First-principles data

Cu₁₁Ga₃ [Pm, no. 6]
functional: rVV10
D(E) averaged from about 0.4 eV below to about 0.4 eV above E_F: 0.297 states/eV per atom

Ti₃B₂ [P4/mbm, no. 127]
functional: TPSS
D(E) averaged from about 0.4 eV below to about 0.4 eV above E_F: 0.967 states/eV per atom

ScIr₂Ga₇ [Fmmm, no. 69]
functional: vdW-DF2
D(E) averaged from about 0.4 eV below to about 0.4 eV above E_F: 0.426 states/eV per atom

Mg2La3Ag [C2/m]
functional: r2SCAN
D(E) averaged from about 0.4 eV below to about 0.4 eV above E_F: 0.973 states/eV per atom

V₂PdCu [P4/mmm, no. 123], neutral Pd antisite on the vanadium site, 32-atom supercell
functional: PBEsol
D(E) averaged from about 0.4 eV below to about 0.4 eV above E_F: 0.994 states/eV per atom

Ca₂Pd₃Sn₂ [R3m, no. 160], Na-on-Ca substitution (11-fold site), 12.5% Na doping
functional: HSE06
D(E) averaged from about 0.4 eV below to about 0.4 eV above E_F: 0.419 states/eV per atom

Ti₂Cl₃I₃ [P6̄2m, no. 189], Br-on-I substitution, sublattice concentration 1/9
functional: rVV10
D(E) averaged from about 0.4 eV below to about 0.4 eV above E_F: 0.837 states/eV per atom

Ca₈Pt₅Au [I4̄, no. 82], Cd-on-Ca substitution (3-fold site), sublattice concentration 1/16
functional: TM
D(E) averaged from about 0.4 eV below to about 0.4 eV above E_F: 0.397 states/eV per atom

Y₅AgCu₂ [I4/mcm, no. 140]
functional: HSE06
D(E) averaged from about 0.4 eV below to about 0.4 eV above E_F: 0.938 states/eV per atom

Au5Ag6Cu [Immm]
functional: r2SCAN
D(E) averaged from about 0.4 eV below to about 0.4 eV above E_F: 0.259 states/eV per atom

Y₂Pt₄CuGe₃ [P4̄m2, no. 115], neutral Pt monovacancy (site 2 of 3), 30-atom supercell
functional: LDA
D(E) averaged from about 0.4 eV below to about 0.4 eV above E_F: 0.536 states/eV per atom

Ti₃FePd₁₂ [P6̄m2, no. 187], neutral interstitial B, 48-atom supercell
functional: PBEsol
D(E) averaged from about 0.4 eV below to about 0.4 eV above E_F: 0.493 states/eV per atom
spin polarisation of the electronic states near the Fermi level: -38.71 %
maximum site-projected spin moment: 3.399 Bohr magnetons